Calculations on FePtO2 in R-3m with r²SCAN+U yield a density ρ of 10.11 g/cm^3, a formation energy ΔEcp relative to the most competing phases of 72 meV per atom and a total DOS at the Fermi energy of 0.11 per eV per atom.
With r²SCAN, we obtain for scandium tantalate in Cmmm, No. 65 a density ρ of 6.76 g/cm^3 and a cohesive energy (E_coh) of 7.32 eV/atom.
With r²SCAN+rVV10, we obtain for BeCN₂ in I-42d, No. 122 a density ρ of 2.19 g/cm^3, a formation energy ΔEcp relative to the most competing phases of 76 meV per atom and a cohesive energy (E_coh) of 5.87 eV/atom.
With r²SCAN+U, we obtain for Sr2VO4 in Pna21 a density ρ of 4.67 g/cm^3 and a formation energy ΔEcp relative to the most competing phases of 8 meV per atom.
Calculations on Ni₅Cu₂Be₅Zn₂ in P4mm, No. 99 with r²SCAN yield a density ρ of 7.27 g/cm^3, a formation energy ΔEcp relative to the most competing phases of 18 meV per atom, a cohesive energy (E_coh) of 4.12 eV/atom and a total DOS at the Fermi energy of 0.34 per eV per atom.
Calculations on Zn₃Sn₂P₄Te in F222, No. 22 with r²SCAN+rVV10 yield a density ρ of 4.87 g/cm^3, a formation energy ΔEcp relative to the most competing phases of 11 meV per atom and a cohesive energy (E_coh) of 3.18 eV/atom.
With r²SCAN+D4, we obtain for AsTe₂ in P2₁/c, No. 14 a density ρ of 5.76 g/cm^3 and a formation energy ΔEcp relative to the most competing phases of 26 meV per atom.
With r²SCAN+rVV10, we obtain for ordered BeTe₀.₈S₀.₂ in Cc, No. 9 a density ρ of 4.74 g/cm^3, a formation energy ΔEcp relative to the most competing phases of 49 meV per atom and a cohesive energy (E_coh) of 3.82 eV/atom.
Calculations on TiGeF₆ in Cc, No. 9 with r²SCAN yield a density ρ of 3.33 g/cm^3, a formation energy ΔEcp relative to the most competing phases of -8 meV per atom and a cohesive energy (E_coh) of 4.82 eV/atom.
With r²SCAN, we obtain for Pd₃B in Pnma, No. 62 a density ρ of 10.78 g/cm^3, a formation energy ΔEcp relative to the most competing phases of -8 meV per atom, a cohesive energy (E_coh) of 4.89 eV/atom and a total DOS at the Fermi energy of 0.36 per eV per atom. As measured, it has a density of 10.925 g/cm³ (X-ray).
Calculations on LiGaGe₂As₄ in I-42m, No. 121 with r²SCAN yield a density ρ of 4.79 g/cm^3, a formation energy ΔEcp relative to the most competing phases of 44 meV per atom and a cohesive energy (E_coh) of 3.21 eV/atom.
Calculations on zinc-blende indium(III) antimonide with r²SCAN yield a density ρ of 5.58 g/cm^3, a formation energy ΔEcp relative to the most competing phases of -233 meV per atom, a cohesive energy (E_coh) of 2.72 eV/atom and a total DOS at the Fermi energy of 0.00 per eV per atom. Experimentally, it has a density of 5780 kg/m³ (zincblende, 298 K) and a cohesive energy of 523 kJ/mol (298 K, enthalpy of atomization at 25 C).
With r²SCAN, we obtain for Hf3Ti2B8Sb in P-6m2 a density ρ of 9.16 g/cm^3, a cohesive energy (E_coh) of 6.69 eV/atom and a total DOS at the Fermi energy of 0.17 per eV per atom.
Calculations on NbB₄ in P6₃/mmc, No. 194 with GGA-PBEsol yield a density ρ of 5.23 g/cm^3, a formation energy ΔEcp relative to the most competing phases of 246 meV per atom and a total DOS at the Fermi energy of 0.29 per eV per atom.
Calculations on HgTaO₃ in P-4n2, No. 118 with r²SCAN yield a density ρ of 9.42 g/cm^3, a formation energy ΔEcp relative to the most competing phases of -45 meV per atom and a cohesive energy (E_coh) of 5.70 eV/atom.
Calculations on Mn₂Co₄GeSi in Amm2, No. 38 with r²SCAN yield a density ρ of 8.22 g/cm^3, a formation energy ΔEcp relative to the most competing phases of 61 meV per atom, a cohesive energy (E_coh) of 4.54 eV/atom and a total DOS at the Fermi energy of 0.31 per eV per atom.
With r²SCAN+U, we obtain for Cu₂MgO₄ in I4₁/a, No. 88 a density ρ of 5.33 g/cm^3 and a formation energy ΔEcp relative to the most competing phases of 3 meV per atom.
Calculations on NaLi4F5 in R-3m with r²SCAN yield a density ρ of 2.77 g/cm^3, a formation energy ΔEcp relative to the most competing phases of 26 meV per atom and a cohesive energy (E_coh) of 4.27 eV/atom.
With r²SCAN, we obtain for YSb₃S₆ in Pmn2₁, No. 31 a density ρ of 4.29 g/cm^3, a formation energy ΔEcp relative to the most competing phases of 20 meV per atom and a cohesive energy (E_coh) of 3.76 eV/atom.
Calculations on Li₃O in R-3c, No. 167 with r²SCAN yield a density ρ of 0.86 g/cm^3, a formation energy ΔEcp relative to the most competing phases of 218 meV per atom, a cohesive energy (E_coh) of 3.16 eV/atom and a total DOS at the Fermi energy of 0.23 per eV per atom.
With r²SCAN, we obtain for Sc₂CN in R-3m, No. 166 a density ρ of 3.98 g/cm^3, a formation energy ΔEcp relative to the most competing phases of 204 meV per atom, a cohesive energy (E_coh) of 6.30 eV/atom and a total DOS at the Fermi energy of 0.42 per eV per atom.
Calculations on CsLiBe2I3BrCl2 in P1 with r²SCAN+rVV10 yield a density ρ of 3.75 g/cm^3, a formation energy ΔEcp relative to the most competing phases of 29 meV per atom and a cohesive energy (E_coh) of 3.27 eV/atom.
With rev-vdW-DF2, we obtain for ScInSb₂B₃N₃Te₆ in P3, No. 143 a density ρ of 5.17 g/cm^3 and a formation energy ΔEcp relative to the most competing phases of 22 meV per atom.
With r²SCAN+rVV10, we obtain for PbSb₂ in P4/nmm, No. 129 a density ρ of 8.16 g/cm^3, a formation energy ΔEcp relative to the most competing phases of 62 meV per atom, a cohesive energy (E_coh) of 2.86 eV/atom and a total DOS at the Fermi energy of 0.43 per eV per atom.
With r²SCAN, we obtain for Mg₂HfB₆ in Cmmm, No. 65 a density ρ of 5.59 g/cm^3, a formation energy ΔEcp relative to the most competing phases of 19 meV per atom, a cohesive energy (E_coh) of 5.68 eV/atom and a total DOS at the Fermi energy of 0.16 per eV per atom.
With r²SCAN, we obtain for rutile germania a density ρ of 6.19 g/cm^3, a formation energy ΔEcp relative to the most competing phases of -471 meV per atom and a cohesive energy (E_coh) of 4.97 eV/atom. When GeO2 (P42/mnm) is measured, the density is 6.28 g/cm³ (tetragonal, single crystal) and the cohesive energy is 340.9 kcal/mol (rutile).
Calculations on KNaTeS₂ in Cmc2₁, No. 36 with r²SCAN+rVV10 yield a density ρ of 3.20 g/cm^3, a formation energy ΔEcp relative to the most competing phases of 49 meV per atom and a cohesive energy (E_coh) of 3.03 eV/atom.
Calculations on Y₆BeI₁₂ in R-3, No. 148 with r²SCAN yield a density ρ of 4.62 g/cm^3 and a cohesive energy (E_coh) of 3.69 eV/atom.
With r²SCAN, we obtain for GaGe2 in I41/amd a density ρ of 5.15 g/cm^3, a formation energy ΔEcp relative to the most competing phases of 84 meV per atom, a cohesive energy (E_coh) of 3.45 eV/atom and a total DOS at the Fermi energy of 0.30 per eV per atom.
With r²SCAN, we obtain for Ca₂La(O₂)₂F₃ in Cmcm, No. 63 a density ρ of 4.22 g/cm^3 and a cohesive energy (E_coh) of 5.30 eV/atom.
With r²SCAN, we obtain for BaLaY₃Si₃O₁₃ in P-3, No. 147 a density ρ of 5.00 g/cm^3, a formation energy ΔEcp relative to the most competing phases of 18 meV per atom and a cohesive energy (E_coh) of 6.83 eV/atom.
Calculations on Sc₄Os₇Ge₆ in Im-3m, No. 229 with r²SCAN yield a density ρ of 12.03 g/cm^3, a formation energy ΔEcp relative to the most competing phases of 29 meV per atom, a cohesive energy (E_coh) of 6.14 eV/atom and a total DOS at the Fermi energy of 0.87 per eV per atom.